Calculated properties

Crystal  Space group  System  Functional  Result
triclinic ordered In₁.₂₅Al₀.₇₅Te₃  No. 1  carriers: holes  HSE06  HSE06 hole effective mass along the lightest direction 0.24 m₀; largest principal hole effective mass (HSE06) 1.78 m₀; assured valence-band density of states effective mass at the HSE06 level 0.58 m₀; HSE06 hole complexity factor 1.2; assured valence-band Fermi surface complexity factor N_v*K* from HSE06 1.2; minimum vertical separation between the two highest valence bands near the VBM (HSE06) 0.29 eV
MgBe2Te3  Cmc21  carriers: holes  HSE06  HSE06 hole effective mass along the lightest direction 0.40 m₀; largest principal hole effective mass (HSE06) 0.85 m₀; assured valence-band density of states effective mass at the HSE06 level 0.51 m₀; HSE06 hole complexity factor 0.9; assured valence-band Fermi surface complexity factor N_v*K* from HSE06 0.9; minimum vertical separation between the two highest valence bands near the VBM (HSE06) 0.04 eV
triclinic ordered AgSn₀.₂₅Ge₀.₇₅PH₃I₂Br  No. 1  carriers: holes  HSE06  HSE06 hole effective mass along the lightest direction 0.33 m₀; largest principal hole effective mass (HSE06) 1.32 m₀; assured valence-band density of states effective mass at the HSE06 level 0.57 m₀; HSE06 hole complexity factor 1.1; assured valence-band Fermi surface complexity factor N_v*K* from HSE06 1.1; minimum vertical separation between the two highest valence bands near the VBM (HSE06) 0.39 eV
Mg6As3P  Ia-3  carriers: holes  HSE06  HSE06 hole effective mass along the lightest direction 1.29 m₀; largest principal hole effective mass (HSE06) 1.29 m₀; assured valence-band density of states effective mass at the HSE06 level 1.90 m₀; HSE06 hole complexity factor 1.8; assured valence-band Fermi surface complexity factor N_v*K* from HSE06 1.8; minimum vertical separation between the two highest valence bands near the VBM (HSE06) 0.00 eV
CdSiN2  Pna21  carriers: holes  HSE06  HSE06 hole effective mass along the lightest direction 0.56 m₀; largest principal hole effective mass (HSE06) 2.35 m₀; assured valence-band density of states effective mass at the HSE06 level 2.05 m₀; HSE06 hole complexity factor 2.7; assured valence-band Fermi surface complexity factor N_v*K* from HSE06 2.7; minimum vertical separation between the two highest valence bands near the VBM (HSE06) 0.00 eV
monoclinic ordered RbCd₀.₅Zn₀.₅HTe  No. 11  carriers: holes  HSE06  HSE06 hole effective mass along the lightest direction 0.27 m₀; assured valence-band density of states effective mass at the HSE06 level 2.45 m₀; HSE06 hole complexity factor 6.5; assured valence-band Fermi surface complexity factor N_v*K* from HSE06 5.6; minimum vertical separation between the two highest valence bands near the VBM (HSE06) 0.10 eV
orthorhombic ordered BeTe₀.₅Se₀.₅  No. 33  carriers: holes  HSE06  HSE06 hole effective mass along the lightest direction 0.40 m₀; largest principal hole effective mass (HSE06) 1.04 m₀; assured valence-band density of states effective mass at the HSE06 level 0.49 m₀; HSE06 hole complexity factor 0.9; assured valence-band Fermi surface complexity factor N_v*K* from HSE06 0.9; minimum vertical separation between the two highest valence bands near the VBM (HSE06) 0.12 eV
monoclinic AlCuTeS  No. 9  carriers: holes  HSE06  HSE06 hole effective mass along the lightest direction 0.33 m₀; largest principal hole effective mass (HSE06) 1.44 m₀; assured valence-band density of states effective mass at the HSE06 level 0.61 m₀; HSE06 hole complexity factor 1.0; assured valence-band Fermi surface complexity factor N_v*K* from HSE06 1.0; minimum vertical separation between the two highest valence bands near the VBM (HSE06) 0.19 eV
tetragonal Ga₂ZnP₄H₄  No. 82  carriers: holes  HSE06  HSE06 hole effective mass along the lightest direction 0.63 m₀; largest principal hole effective mass (HSE06) 0.73 m₀; assured valence-band density of states effective mass at the HSE06 level 0.96 m₀; HSE06 hole complexity factor 1.7; assured valence-band Fermi surface complexity factor N_v*K* from HSE06 1.7; minimum vertical separation between the two highest valence bands near the VBM (HSE06) 0.04 eV
orthorhombic ScAgS₂  No. 62  carriers: holes  HSE06  HSE06 hole effective mass along the lightest direction 0.55 m₀; largest principal hole effective mass (HSE06) 1.43 m₀; assured valence-band density of states effective mass at the HSE06 level 0.81 m₀; HSE06 hole complexity factor 1.0; assured valence-band Fermi surface complexity factor N_v*K* from HSE06 1.0; minimum vertical separation between the two highest valence bands near the VBM (HSE06) 0.15 eV